Simulation summary

Calculations on cubic ZnCoSc2 (Fm-3m) with r2SCAN meta-GGA yield a largest atomic moment of 1.50 μB, a magnetisation of 0.09 T, a size of the spin polarisation at Fermi level of 21 % and a lead of parallel spins over the best other order of 28 meV per magnetic atom.
Calculations on monoclinic Na5SbO5 (C2/m) with HSE06 hybrid DFT yield a calculated least direct gap of 3.63 eV.
Calculations on CsLiZnS2 (I-4m2) with DD-r2SCANH with spin-orbit coupling yield a calculated band gap of 4.74 eV.
With r2SCAN meta-GGA, we obtain for the (010) orthorhombic FeMn3Ge2 surface (Ibam) a surface energy of 0.98 J/m2.
With r2SCAN, harmonic, we obtain for tetragonal AlCo4Mn3 (I4/mmm) a top of the phonon spectrum by r2SCAN of 362 cm⁻¹, a lowest phonon among the waves that double the cell (negative if imaginary) by r2SCAN of 125 cm⁻¹, a ratio of the lowest phonon gap's upper edge to its lower (1 if there is no gap) by r2SCAN of 1.04 and a harmonic heat capacity per volume at 298 K by r2SCAN of 3.226 MJ/(m³·K).
With HSE06 hybrid DFT, we obtain for alumotantite (TaAlO4) an energy of formation of -3.04 eV/atom.
With r2SCAN meta-GGA, we obtain for the (01-12) rhombohedral Al5Y9S21 surface (R3) a surface energy of 0.73 J/m2.
Calculations on orthorhombic TiCaO3 (Pnma) with r2SCAN meta-GGA yield a calculated Kane energy of the transition across the least direct gap of 0.56 eV.
With Boltzmann equation in r2SCAN+rVV10, we obtain for orthorhombic GeAsSe (Pnna) a share of the lattice thermal conductivity that is tunnelling between modes at 300 K by the Boltzmann equation in r2SCAN of 3.17 %, a ratio of the best direction's lattice thermal conductivity to the worst's at 300 K by the Boltzmann equation in r2SCAN of 6.57, a lattice thermal conductivity in its worst direction at 300 K by the Boltzmann equation in r2SCAN of 0.80 W/(m K), a mean width of the phonons, as a share of their frequency, at 300 K by the Boltzmann equation in r2SCAN of 0.76 % and a mean lattice thermal conductivity at 300 K by the Boltzmann equation in r2SCAN of 3.62 W/(m K).
With HSE06, on the structure from r2SCAN+rVV10, we obtain for orthorhombic Pd2S3 (Pmmn) an electronic permittivity in HSE06 of 8.21.
With r2SCAN meta-GGA, we obtain for orthorhombic Nb5B6 (Cmmm) a bulk modulus of 280 GPa.
Calculations on the (110) cubic NbY3O surface (Pm-3m) with r2SCAN+rVV10 yield a work function of 3.02 eV.
With r2SCAN meta-GGA, we obtain for tetragonal Al16Ni3Sc4 (P4/mmm) a ratio of the second-greatest to the greatest of the three principal plasma energies of 1, a share of sunlight that a flat surface absorbs of 42 %, a transmittance of daylight through a film 10 nm thick of 16 %, a plasmonic quality −ε1/ε2 at 633 nm of 0.00, a reflectance at 633 nm of 54 % and a contrast of the reflectance between polarisations at 633 nm of 1 points.
With optB86b-vdW, we obtain for hexagonal Ga2Ca (P63/mmc) a density of 4.76 g/cm³, an energy above competing phases of -40 meV/atom and a states at Fermi level of 0.13 per eV per atom.
Calculations on gamma′-AlNi3 (Pm-3m) with r2SCAN meta-GGA yield an energy of formation of -0.42 eV/atom. Experimentally, it has a formation enthalpy of -153 kJ/mol (298 K, Knudsen effusion mass spectrometry).
Calculations on orthorhombic TaCuRb2Te4 (Fddd) with HSE06 hybrid DFT yield a calculated band gap of 1.54 eV.